cubic La2BeSiO6 [No. 225] / DFT (r2SCAN) / calculated min. direct gap: 4.26 eV